An O atom (bonded to 2 Ga and 1 Zn at 1.84 to 2.03 Å) in InGaZnO4 quenched into the amorphous state at 270 K ps⁻¹ (defect-free, quenched sample 6) was studied in r2SCAN with semicore states (remark: such values missed their lab check; a learned potential made the glass), where its ¹⁷O quadrupolar coupling constant C_Q equals 5.34 MHz.